Computed values

[r²SCAN] Mg2ScSi2 [P-3m1]: formation enthalpy = -0.27 eV per atom
[r²SCAN] TaTi2N2 [P4/nmm]: formation enthalpy = -1.53 eV per atom
[r²SCAN] Au6Pd4Ni [C2/m]: magnetization M = 0.00 μB/atom
[PBEsol] SnFe7Nb4 [P-3m1]: shear modulus = 96 GPa, E-modulus = 250 GPa